DFT results

PBEsol predicts that the Zn₃CdMgTe₅ (010) surface in Cm (4.4 Å slab) has an ionization potential of 5.47 eV. HSE06 gives the Zn₃HgSe₄ (11-20) surface in P3m1 (6.1 Å slab) an ionization potential of 6.35 eV.